Task: estimate the r²SCAN result for La3Mg3Ir2In (P-62m).
Answer: average La Bader charge 1.31 e, average Mg Bader charge 1.37 e, average Ir Bader charge -2.61 e and average In Bader charge -2.81 e

Task: estimate the r²SCAN result for CrMn2FeN (P4/mmm).
Answer: average Cr Bader charge 0.75 e, average Mn Bader charge 0.61 e, average Fe Bader charge -0.29 e and average N Bader charge -1.67 e

Q: What does r²SCAN give for F6 Ho1 K1 Rb2 (Fm-3m, No. 225)?
A: The average Rb Bader charge is 0.92 e, the average K Bader charge is 0.88 e, the average Ho Bader charge is 2.32 e and the average F Bader charge is -0.84 e.

Task: estimate the r2SCAN+rVV10 result for ordered RaTe0.25Se0.75 (Pmmm, No. 47).
Answer: average Ra Bader charge 1.46 e, average Te Bader charge -1.42 e and average Se Bader charge -1.48 e

Task: estimate the r²SCAN result for Ag4 Sr3 Zn4 (Immm, No. 71).
Answer: average Sr Bader charge 1.39 e, average Ag Bader charge -0.84 e and average Zn Bader charge -0.20 e

Q: What does r²SCAN give for Fe4 Mg1 W1 (F-43m, No. 216)?
A: The average Mg Bader charge is 1.59 e, the average W Bader charge is -0.15 e and the average Fe Bader charge is -0.36 e.

Task: estimate the r²SCAN result for Ru1 Sn4 Sr1 (I4/mcm, No. 140).
Answer: average Sr Bader charge 1.38 e, average Ru Bader charge -0.86 e and average Sn Bader charge -0.13 e

Q: What does r²SCAN give for Co1 Mg1 Y2 (P4/mmm, No. 123)?
A: The average Y Bader charge is 1.25 e, the average Mg Bader charge is -0.54 e and the average Co Bader charge is -1.95 e.